Calculated properties

r2SCAN+rVV10 on rescaled PBEsol geometries gives tungsten as a solute on the (111) face of iridium (Ir) (Fm$\bar{3}$m, cubic) (surface: vicinal (332) (unreconstructed), step: B (close-packed, triangular microfacet), terrace width: 12.5 Å, line density: 1 W/8.1 Å of step, site: substitutional W_Ir in the step edge) a W magnetic moment of 0.0 μ_B.